{"compound": "ferroelectric orthorhombic HfO2", "system": "oxygen–oxygen defect pair (O(i)–O(i)), charge -1, spin 1/2, about C1 symmetry, nucleus: Hf with 9 O at 2.03 to 2.85 Å, 2.08 Å from the atom with the most spin", "method": "DD-PBE0 on HSE06 geometries", "remark": "this charge is never the stable one; the electron may be partly the host's own", "net spin on the atom (in its Voronoi cell) [electrons]": -0.013}